* PtCoCu₂ (R3m): PBEsol N(E) within ~0.2 eV of EF 0.782 states/eV per atom, average band velocity magnitude at EF 3.888 10⁵ m/s, spin polarization around the Fermi energy -58.11 %, largest local spin magnetic moment μ_spin 1.805 μ_B
* B2 cobalt aluminide, +1.5% uniaxial strain along [001]: WC N(E) within ~0.2 eV of EF 0.416 states/eV per atom
* Co₃Ni₃GeSi₂ (Pm), on the lattice of Pd3Ni3GeSi2: PBEsol N(E) within ~0.2 eV of EF 1.010 states/eV per atom, spin polarization around the Fermi energy -60.41 %, largest local spin magnetic moment μ_spin 1.072 μ_B
* Hf₂CoNiSi₂ (R3m), +1% uniaxial strain along [0001], other dimensions held: PBEsol N(E) within ~0.2 eV of EF 1.225 states/eV per atom, spin polarization around the Fermi energy -20.28 %, largest local spin magnetic moment μ_spin 0.306 μ_B, strain energy 0.878 meV per atom, axial stress under uniaxial loading (tensile positive) 2.303 GPa
* Ta₂W₃CN₄ (Amm2), +0.5% uniaxial strain along [001]: r2SCAN N(E) within ~0.2 eV of EF 0.323 states/eV per atom
* B2 HfCo (Pm-3m): r2SCAN (remark: doubtful) N(E) within ~0.2 eV of EF 0.392 states/eV per atom, spin polarization around the Fermi energy 64.49 %
* GaSbTe₃ (C2/m): r2SCAN+D3(BJ)-ATM N(E) within ~0.2 eV of EF 0.335 states/eV per atom
* TiMo₃CN₃ (P3m1): LDA N(E) within ~0.2 eV of EF 0.303 states/eV per atom
* Fe2Ni4GeSi (P4/mmm), +1% biaxial strain in the (001) plane: LDA N(E) within ~0.2 eV of EF 1.243 states/eV per atom, spin polarization around the Fermi energy -58.61 %, largest local spin magnetic moment μ_spin 2.135 μ_B, strain energy 1.591 meV per atom, average in-plane stress (σxx + σyy)/2 (tensile > 0) 1.703 GPa
* CaPd₂As₂ (I4/mmm): revTPSS N(E) within ~0.2 eV of EF 0.380 states/eV per atom
* PtNiGeSi (P2₁/m), +1.5% uniaxial strain along [010]: r2SCAN N(E) within ~0.2 eV of EF 0.348 states/eV per atom, strain energy 1.277 meV per atom, axial stress under uniaxial loading (tensile positive) 1.719 GPa
* WVSiN (Pmm2): revPBE (remark: doubtful) N(E) within ~0.2 eV of EF 0.598 states/eV per atom, average band velocity magnitude at EF 2.646 10⁵ m/s
* NaLiFe₂P₂ (P4mm), -1% biaxial strain in the (001) plane: PBEsol N(E) within ~0.2 eV of EF 0.462 states/eV per atom, strain energy 1.744 meV per atom, average in-plane stress (σxx + σyy)/2 (tensile > 0) -1.844 GPa
* CoCu₂ (I4/mmm), +1% biaxial strain in the (110) plane: r2SCAN N(E) within ~0.2 eV of EF 0.628 states/eV per atom, average band velocity magnitude at EF 4.518 10⁵ m/s, spin polarization around the Fermi energy -56.42 %, largest local spin magnetic moment μ_spin 1.860 μ_B
* beryllium (P6₃/mmc), +0.8% biaxial strain in the (0001) plane: optB86b-vdW N(E) within ~0.2 eV of EF 0.069 states/eV per atom, strain energy 1.013 meV per atom, average in-plane stress (σxx + σyy)/2 (tensile > 0) 2.535 GPa
* Ag₂In₂SnSb (P-4m2): PBE N(E) within ~0.2 eV of EF 0.372 states/eV per atom